Relaxed structures from a DFT study of Al(acac)(CH3) adsorbed on Al/Cu-terminated θ-CuAl2(101)

They can include metastable forms and reference structures, such as a clean host or a free molecule. Learned potentials proposed many of the starting structures, and made any amorphous part.

A slab (Al49C6Cu24H10O2), relaxed in rev-vdW-DF2 with the first 30 atoms held:
91
Lattice="12.0884 0 0 -3.0221 11.6434 0 0 0 25" pbc="T T F"
Al 3.979 2.763 6
Al 10.023 2.763 6
Al 0.957 6.644 6
Al 7.001 6.644 6
Al -2.065 10.525 6
Al 3.979 10.525 6
Cu 0 1.254 6.348
Cu 6.044 1.254 6.348
Cu 3.022 5.135 6.348
Cu 9.066 5.135 6.348
Cu 0 9.016 6.348
Cu 6.044 9.016 6.348
Al 0.957 3.626 6.696
Al 7.001 3.626 6.696
Al 3.979 7.507 6.696
Al 10.023 7.507 6.696
Al 0.957 11.388 6.696
Al 7.001 11.388 6.696
Al 2.065 1.235 7.896
Al 8.11 1.235 7.896
Al -0.957 5.116 7.896
Al 5.088 5.116 7.896
Al 2.065 8.997 7.896
Al 8.11 8.997 7.896
Cu 3.022 3.607 8.244
Cu 9.066 3.607 8.244
Cu 0 7.488 8.244
Cu 6.044 7.488 8.244
Cu 3.022 11.369 8.244
Cu 9.066 11.369 8.244
Al 5.05 2.071 8.582
Al 11.127 2.077 8.621
Al 2.068 5.968 8.601
Al 8.093 5.966 8.573
Al -0.989 9.834 8.571
Al 5.066 9.854 8.584
Al 0.974 3.585 9.742
Al 7.011 3.555 9.713
Al 4.004 7.478 9.748
Al 10.018 7.456 9.744
Al 0.979 11.303 9.687
Al 6.999 11.316 9.769
Cu 9.039 2.025 10.149
Cu -0.032 5.932 10.115
Cu 6.017 5.947 10.145
Cu 3.012 9.8 10.148
Cu 9.041 9.806 10.14
Cu 3.029 2.041 10.224
Al 0.928 0.5 10.518
Al 4.018 4.335 10.49
Al 10.015 4.387 10.482
Al 1.003 8.234 10.476
Al 6.989 8.284 10.501
Al 6.874 0.511 10.589
Al 1.975 5.844 11.604
Al 8.096 5.937 11.602
Al -1.012 9.647 11.627
Al 11.077 2.027 11.722
Al 5.027 9.756 11.66
Cu 3.008 0.242 11.886
Cu 6.201 4.355 11.937
Cu 9.065 0.427 12.039
Al 4.867 2.036 12.001
Cu -0.043 4.327 11.988
Cu 3.084 8.127 12.016
Cu 9.063 8.2 12.039
Al 7.673 2.489 12.292
Al 1.731 2.673 12.321
Al -1.343 6.434 12.333
Al 1.686 10.204 12.344
Al 7.687 10.282 12.351
Al 4.526 6.199 12.502
O 4.265 2.622 13.729
C 2.841 2.669 14.115
Al 5.482 3.922 14.206
O 4.297 5.364 14.217
H 2.784 0.519 14.455
C 2.465 3.931 14.799
C 3.056 5.144 14.842
H 2.428 7.191 14.854
C 2.54 1.453 14.986
H 1.471 1.423 15.25
H 1.508 3.865 15.326
C 2.534 6.344 15.554
H 3.132 1.486 15.919
C 6.366 3.714 15.934
H 6.862 2.734 16.013
H 1.556 6.138 16.008
H 7.133 4.488 16.09
H 3.237 6.663 16.341
H 5.637 3.791 16.757

A slab (Al49C6Cu24H10O2), relaxed in rev-vdW-DF2 with the first 30 atoms held:
91
Lattice="12.0884 0 0 -3.0221 11.6434 0 0 0 25" pbc="T T F"
Al 3.979 2.763 6
Al 10.023 2.763 6
Al 0.957 6.644 6
Al 7.001 6.644 6
Al -2.065 10.525 6
Al 3.979 10.525 6
Cu 0 1.254 6.348
Cu 6.044 1.254 6.348
Cu 3.022 5.135 6.348
Cu 9.066 5.135 6.348
Cu 0 9.016 6.348
Cu 6.044 9.016 6.348
Al 0.957 3.626 6.696
Al 7.001 3.626 6.696
Al 3.979 7.507 6.696
Al 10.023 7.507 6.696
Al 0.957 11.388 6.696
Al 7.001 11.388 6.696
Al 2.065 1.235 7.896
Al 8.11 1.235 7.896
Al -0.957 5.116 7.896
Al 5.088 5.116 7.896
Al 2.065 8.997 7.896
Al 8.11 8.997 7.896
Cu 3.022 3.607 8.244
Cu 9.066 3.607 8.244
Cu 0 7.488 8.244
Cu 6.044 7.488 8.244
Cu 3.022 11.369 8.244
Cu 9.066 11.369 8.244
Al 5.09 2.089 8.585
Al 11.117 2.085 8.583
Al 8.066 5.947 8.593
Al 2.071 5.96 8.617
Al -0.979 9.841 8.582
Al 5.091 9.864 8.591
Al 4.004 7.482 9.717
Al 10.006 7.452 9.74
Al 0.96 11.339 9.744
Al 0.962 3.555 9.764
Al 7.008 3.576 9.824
Al 7.035 11.336 9.764
Cu 3.004 2.038 10.136
Cu 9.063 2.034 10.135
Cu -0.019 5.915 10.12
Cu 2.996 9.814 10.115
Cu 9.052 9.806 10.138
Cu 6.045 5.916 10.234
Al 0.946 0.506 10.506
Al 7.052 0.451 10.465
Al 4.015 4.338 10.529
Al 7.038 8.199 10.509
Al 0.941 8.275 10.476
Al 9.956 4.405 10.572
Al 5.055 1.921 11.603
Al 11.078 2.015 11.639
Al 5.025 9.719 11.636
Al -0.989 9.789 11.629
Al 1.998 5.898 11.666
Al 8.054 5.878 11.815
Cu 3.028 0.432 12.029
Cu 9.124 0.374 12.033
Cu 0.013 4.321 12.033
Cu 2.983 8.215 11.963
Cu 9.137 8.247 12.057
Cu 6.009 4.212 12.164
Al 7.692 2.383 12.31
Al 1.644 2.512 12.343
Al -1.249 6.497 12.28
Al 4.641 6.464 12.271
Al 1.672 10.308 12.327
Al 7.671 10.179 12.361
O 7.639 5.978 13.627
C 6.422 5.211 13.949
C 5.295 6.151 14.299
Al 8.169 7.639 14.256
H 4.391 5.627 14.636
C 5.414 7.463 14.815
O 6.505 8.169 14.786
H 4.084 9.137 14.849
H 7.593 3.634 14.884
C 6.731 4.28 15.111
H 5.868 3.632 15.328
H 3.297 7.584 15.271
C 4.218 8.172 15.365
H 10.225 7.035 15.676
C 9.345 7.681 15.822
H 6.963 4.865 16.023
H 9.717 8.699 16.022
H 4.404 8.395 16.428
H 8.814 7.336 16.725

A slab (Al49C6Cu24H10O2), relaxed in rev-vdW-DF2 with the first 30 atoms held:
91
Lattice="12.0884 0 0 -3.0221 11.6434 0 0 0 25" pbc="T T F"
Al 3.979 2.763 6
Al 10.023 2.763 6
Al 0.957 6.644 6
Al 7.001 6.644 6
Al -2.065 10.525 6
Al 3.979 10.525 6
Cu 0 1.254 6.348
Cu 6.044 1.254 6.348
Cu 3.022 5.135 6.348
Cu 9.066 5.135 6.348
Cu 0 9.016 6.348
Cu 6.044 9.016 6.348
Al 0.957 3.626 6.696
Al 7.001 3.626 6.696
Al 3.979 7.507 6.696
Al 10.023 7.507 6.696
Al 0.957 11.388 6.696
Al 7.001 11.388 6.696
Al 2.065 1.235 7.896
Al 8.11 1.235 7.896
Al -0.957 5.116 7.896
Al 5.088 5.116 7.896
Al 2.065 8.997 7.896
Al 8.11 8.997 7.896
Cu 3.022 3.607 8.244
Cu 9.066 3.607 8.244
Cu 0 7.488 8.244
Cu 6.044 7.488 8.244
Cu 3.022 11.369 8.244
Cu 9.066 11.369 8.244
Al 5.085 2.092 8.579
Al 11.111 2.076 8.578
Al 2.029 5.955 8.575
Al 8.091 5.957 8.592
Al 5.054 9.837 8.612
Al -0.971 9.856 8.583
Al 0.977 3.549 9.714
Al 3.987 7.419 9.724
Al 10.017 7.488 9.741
Al 0.971 11.338 9.739
Al 7.022 3.56 9.761
Al 7.02 11.328 9.752
Cu 9.059 2.025 10.146
Cu 3.019 2.052 10.098
Cu 6.019 5.905 10.138
Cu -0.033 5.938 10.179
Cu 2.972 9.799 10.191
Cu 9.063 9.808 10.159
Al 0.988 0.469 10.506
Al 7.022 0.482 10.507
Al 4.01 4.344 10.495
Al 10.027 4.335 10.519
Al 0.837 8.303 10.541
Al 6.969 8.25 10.478
Al 5.059 1.985 11.645
Al 11.099 1.952 11.645
Al 8.043 5.837 11.636
Al 2.046 5.851 11.569
Al 5.012 9.758 11.679
Cu 3.088 0.466 11.935
Cu 0.047 4.24 11.948
Al -1.104 9.81 11.88
Cu 9.099 0.403 12.043
Cu 6.067 4.285 12.04
Cu 3.07 8.131 11.964
Cu 8.97 8.137 11.998
Al 1.688 2.483 12.323
Al 7.719 2.499 12.338
Al -1.349 6.403 12.28
Al 4.683 6.352 12.35
Al 7.677 10.217 12.346
Al 1.553 10.166 12.396
O -0.905 9.603 13.762
O -0.95 6.91 14.038
Al 9.919 8.354 14.225
C 0.507 9.59 14.192
H 0.877 5.002 14.497
C 0.314 7.065 14.649
C 0.927 8.266 14.696
H 3.427 0.023 14.815
H 1.893 8.275 15.21
C 0.687 10.688 15.233
C 0.82 5.805 15.257
H 1.737 10.742 15.561
H 1.818 5.946 15.691
H 0.131 5.449 16.041
C 9.185 8.415 16.033
H 0.057 10.49 16.119
H 8.409 7.648 16.18
H 8.729 9.394 16.247
H -2.112 8.241 16.781

A slab (Al49C6Cu24H10O2), relaxed in rev-vdW-DF2 with the first 30 atoms held:
91
Lattice="12.0884 0 0 -3.0221 11.6434 0 0 0 25" pbc="T T F"
Al 3.979 2.763 6
Al 10.023 2.763 6
Al 0.957 6.644 6
Al 7.001 6.644 6
Al -2.065 10.525 6
Al 3.979 10.525 6
Cu 0 1.254 6.348
Cu 6.044 1.254 6.348
Cu 3.022 5.135 6.348
Cu 9.066 5.135 6.348
Cu 0 9.016 6.348
Cu 6.044 9.016 6.348
Al 0.957 3.626 6.696
Al 7.001 3.626 6.696
Al 3.979 7.507 6.696
Al 10.023 7.507 6.696
Al 0.957 11.388 6.696
Al 7.001 11.388 6.696
Al 2.065 1.235 7.896
Al 8.11 1.235 7.896
Al -0.957 5.116 7.896
Al 5.088 5.116 7.896
Al 2.065 8.997 7.896
Al 8.11 8.997 7.896
Cu 3.022 3.607 8.244
Cu 9.066 3.607 8.244
Cu 0 7.488 8.244
Cu 6.044 7.488 8.244
Cu 3.022 11.369 8.244
Cu 9.066 11.369 8.244
Al 5.092 2.106 8.586
Al 11.102 2.077 8.579
Al 2.059 5.975 8.585
Al 8.128 5.96 8.615
Al -0.962 9.848 8.575
Al 5.036 9.834 8.587
Al 0.97 3.564 9.711
Al 6.99 11.325 9.743
Al 0.964 11.368 9.719
Al 7.033 3.556 9.772
Al 3.99 7.457 9.813
Al 10.047 7.469 9.778
Cu 9.058 2.038 10.146
Cu 3.02 2.051 10.121
Cu 6.072 5.916 10.134
Cu 9.014 9.809 10.115
Cu -0.011 5.936 10.182
Cu 2.99 9.808 10.228
Al 0.935 0.544 10.471
Al 7.008 0.495 10.514
Al 4.07 4.325 10.487
Al 10.009 4.38 10.531
Al 1.012 8.228 10.456
Al 7.053 8.234 10.516
Al -1.048 9.839 11.48
Al 2.08 5.789 11.582
Al 5.083 9.748 11.597
Al 5.039 1.966 11.697
Al 11.073 1.985 11.668
Al 8.118 5.915 11.706
Cu 9.095 0.411 12.037
Cu 3.022 0.46 11.988
Cu 0.022 4.262 11.961
Cu 6.121 4.289 12.046
Cu 9.172 8.243 12.082
Cu 3.071 8.149 12.16
Al 1.681 2.53 12.316
Al 4.777 6.368 12.307
Al 1.532 10.25 12.323
Al 7.727 10.283 12.345
Al 7.717 2.481 12.358
Al -1.246 6.456 12.362
O -0.411 7.127 13.928
O 1.151 9.41 13.93
Al -0.664 8.971 13.995
C 2.295 8.468 14.07
H 3.649 10.12 14.532
C 0.68 6.555 14.614
C 1.882 7.172 14.63
H -0.113 4.558 14.653
C 3.322 9.16 14.96
H 4.215 8.528 15.076
H 2.672 6.642 15.17
C 0.328 5.303 15.34
C -1.515 9.628 15.625
H -1.621 10.723 15.595
H 1.215 4.857 15.808
H 9.569 9.196 15.754
H 2.894 9.357 15.961
H -0.423 5.51 16.12
H -0.908 9.373 16.509

A slab (Al49C6Cu24H10O2), relaxed in rev-vdW-DF2 with the first 30 atoms held:
91
Lattice="12.0884 0 0 -3.0221 11.6434 0 0 0 25" pbc="T T F"
Al 3.979 2.763 6
Al 10.023 2.763 6
Al 0.957 6.644 6
Al 7.001 6.644 6
Al -2.065 10.525 6
Al 3.979 10.525 6
Cu 0 1.254 6.348
Cu 6.044 1.254 6.348
Cu 3.022 5.135 6.348
Cu 9.066 5.135 6.348
Cu 0 9.016 6.348
Cu 6.044 9.016 6.348
Al 0.957 3.626 6.696
Al 7.001 3.626 6.696
Al 3.979 7.507 6.696
Al 10.023 7.507 6.696
Al 0.957 11.388 6.696
Al 7.001 11.388 6.696
Al 2.065 1.235 7.896
Al 8.11 1.235 7.896
Al -0.957 5.116 7.896
Al 5.088 5.116 7.896
Al 2.065 8.997 7.896
Al 8.11 8.997 7.896
Cu 3.022 3.607 8.244
Cu 9.066 3.607 8.244
Cu 0 7.488 8.244
Cu 6.044 7.488 8.244
Cu 3.022 11.369 8.244
Cu 9.066 11.369 8.244
Al 5.07 2.081 8.595
Al 11.101 2.065 8.587
Al 2.058 5.978 8.577
Al 8.102 5.967 8.594
Al 5.073 9.842 8.581
Al -0.949 9.869 8.588
Al 0.908 3.582 9.7
Al 10.037 7.47 9.738
Al 7.006 11.324 9.736
Al 7.028 3.566 9.764
Al 3.997 7.448 9.759
Al 0.949 11.342 9.832
Cu 3.001 2.023 10.141
Cu -0.013 5.942 10.12
Cu 6.053 5.932 10.149
Cu 3.012 9.796 10.139
Cu 9.072 9.82 10.127
Cu 9.086 2.041 10.183
Al 4.04 4.414 10.449
Al 7.021 0.466 10.503
Al 10.068 4.334 10.534
Al 0.972 8.266 10.484
Al 7.032 8.262 10.501
Al 0.881 0.598 10.591
Al 5.071 2.005 11.6
Al 2.025 5.93 11.645
Al 8.093 5.876 11.648
Al -0.979 9.788 11.597
Al 5.056 9.735 11.654
Cu 9.056 0.39 12.013
Al 11.11 1.971 12.032
Cu 6.088 4.314 12.039
Cu 0.039 4.397 11.995
Cu 3.057 8.181 12.037
Cu 9.111 8.204 12.023
Al 2.201 3.156 12.127
Cu 3.003 0.481 12.2
Al 7.732 2.525 12.349
Al -1.35 6.411 12.329
Al 1.67 10.263 12.342
Al 7.771 10.325 12.29
Al 4.746 6.433 12.361
O 11.505 1.925 13.931
O 2.032 2.698 13.866
C 2.386 1.251 14.044
Al 0.369 3.494 14.217
C 1.239 0.495 14.578
C -0.085 0.79 14.598
H 4.414 1.796 14.63
H 7.027 11.569 14.882
C 3.558 1.226 15.02
H -1.501 11.227 15.116
H 3.89 0.192 15.195
C 10.978 0.11 15.445
H 8.333 10.8 15.838
H 3.261 1.67 15.989
C 0.147 4.235 16.008
H -0.867 4.641 16.152
H 0.861 5.053 16.192
H 10.711 0.761 16.296
H 0.317 3.463 16.776
